DFT results

DD-r²SCANH with spin-orbit coupling predicts that As1 Nb1 O5 [P4/n] has an excess of the least direct gap over the band gap by DD-r2SCANH of 0.22 eV.
DD-r²SCANH with spin-orbit coupling gives Ag2 Rb1 S1 Se3 V1 [P1] an excess of the least direct gap over the band gap by DD-r2SCANH of 0.43 eV.
DD-r²SCANH predicts that Al1 Li1 O2 [Fd-3m] has an excess of the least direct gap over the band gap by DD-r2SCANH of 0.03 eV.
DD-r²SCANH with spin-orbit coupling predicts that pyrite-type GeN<sub>2</sub> [Pa-3] has an excess of the least direct gap over the band gap by DD-r2SCANH of 0.51 eV.
DD-r²SCANH gives tuite (Ca<sub>3</sub>(PO<sub>4</sub>)<sub>2</sub>) an excess of the least direct gap over the band gap by DD-r2SCANH of 0.00 eV.
DD-r²SCANH with spin-orbit coupling predicts that Mg4 N4 O1 Sr3 [P2/m] has an excess of the least direct gap over the band gap by DD-r2SCANH of 0.13 eV.
DD-r²SCANH with spin-orbit coupling predicts that S9 Sc2 Zr3 [R-3m] has an excess of the least direct gap over the band gap by DD-r2SCANH of 0.13 eV.
DD-r²SCANH with spin-orbit coupling gives Al6 Cu3 Li3 S13 Se1 Zn2 [P1] an excess of the least direct gap over the band gap by DD-r2SCANH of 0.10 eV.
DD-r²SCANH predicts that Al1 C1 Li1 [F-43m] has an excess of the least direct gap over the band gap by DD-r2SCANH of 2.84 eV.
DD-r²SCANH with spin-orbit coupling predicts that K3 Po3 Si1 [C2/c] has an excess of the least direct gap over the band gap by DD-r2SCANH of 0.08 eV.
DD-r²SCANH with spin-orbit coupling predicts that TiSn6O8 [F-43m] has an excess of the least direct gap over the band gap by DD-r2SCANH of 0.03 eV.
DD-r²SCANH predicts that K2MgP2S6 [P21/c] has an excess of the least direct gap over the band gap by DD-r2SCANH of 0.04 eV.
DD-r²SCANH with spin-orbit coupling predicts that Ba6Cd2As2S5 [R-3m] has an excess of the least direct gap over the band gap by DD-r2SCANH of 0.00 eV.
DD-r²SCANH with spin-orbit coupling predicts that Br2 Cd1 Cl3 Tl3 [C2/m] has an excess of the least direct gap over the band gap by DD-r2SCANH of 0.46 eV.
DD-r²SCANH with spin-orbit coupling gives Hg4GeS6 [Cc] an excess of the least direct gap over the band gap by DD-r2SCANH of 0.00 eV.
DD-r²SCANH with spin-orbit coupling gives Nb2 O5 [C2] an excess of the least direct gap over the band gap by DD-r2SCANH of 0.38 eV.
DD-r²SCANH with spin-orbit coupling gives Ga1 H3 Rb1 [P-1] an excess of the least direct gap over the band gap by DD-r2SCANH of 0.11 eV.
DD-r²SCANH with spin-orbit coupling predicts that Ba3 O7 Sn2 [I4/mmm] has an excess of the least direct gap over the band gap by DD-r2SCANH of 0.26 eV.
DD-r²SCANH with spin-orbit coupling gives KNbO2 [P63/mmc] an excess of the least direct gap over the band gap by DD-r2SCANH of 0.34 eV.
DD-r²SCANH with spin-orbit coupling gives CsCuWTe4 [I-4] an excess of the least direct gap over the band gap by DD-r2SCANH of 0.35 eV.
DD-r²SCANH with spin-orbit coupling gives Ga1 Mg1 N4 Sb1 Zn1 [Pc] an excess of the least direct gap over the band gap by DD-r2SCANH of 0.00 eV.
DD-r²SCANH with spin-orbit coupling predicts that Ag1 Ga1 Mg2 Se4 [Pmn2<sub>1</sub>] has an excess of the least direct gap over the band gap by DD-r2SCANH of 0.00 eV.
DD-r²SCANH with spin-orbit coupling gives Al1 Te1 [P6<sub>3</sub>/mmc] an excess of the least direct gap over the band gap by DD-r2SCANH of 1.19 eV.
DD-r²SCANH with spin-orbit coupling gives Zn2GaSbN4 [Pc] an excess of the least direct gap over the band gap by DD-r2SCANH of 0.00 eV.